Calculated properties

We ran HSE06 on r²SCAN geometries on a Ga atom (neighbours O at 1.79, 1.80 and 1.87 Å; nearest metal Zn at 2.87 Å; 1.6 Å from the defect) with the most spin in its sphere at an O vacancy (charge +1; the missing O was bonded to 2 In, 1 Ga and 1 Zn; nearest metals Ga at 1.6 Å, Zn at 2.0 Å, In at 2.1 Å, In at 2.5 Å and Zn at 3.3 Å) in amorphous InGaZnO4 (cooled at 3 K/ps) (remark: a learned potential made the glass; this form is never the stable one in HSE06) and found that its N_s↑ − N_s↓ in the atom's PAW sphere is 0.031 electrons, its p component of the local spin magnetization in the PAW sphere is 0.074 electrons and its d spin density integrated over the atom's PAW sphere is 0.016 electrons. We ran r²SCAN on r²SCAN+rVV10 geometries on a surface Si atom (bonded to 3 Si, and to F of the adsorbate; 0.3 Å below the adsorbate-free surface's top heavy atom; one of 2 alike) beside reacted octafluorocyclobutane (split into C4F6 (with no bond to the surface) and 2 × F (on Si)) on unpassivated silicon (100) in the p(2×2) tilted-dimer structure (adsorbed at an areal density of 0.85/nm²) (remark: other products may be lower) and found that its Bader effective charge of silicon in the ground state is 0.73 e, its atoms-in-molecules (AIM) charge on Si with the core vacancy present and its charge counted is -0.26 e and its max–min spread in initial-state Si 2p3/2 chemical shifts among like atoms is 0.32 eV.